{"formula": "orthorhombic CaHfO3", "sg": "Pnma", "xc": "HSE", "calculated VBM–CBM gap [eV]": 6.15}
{"formula": "triclinic C12H23PSe", "sg": "P-1", "xc": "HSE", "calculated VBM–CBM gap [eV]": 5.00}